- RbLa2CuS4 [Cmcm]: r2SCAN+rVV10 shortest Cu–S bond length 2.33 Å, shortest La–S bond length 2.80 Å, shortest Rb–S bond length 3.32 Å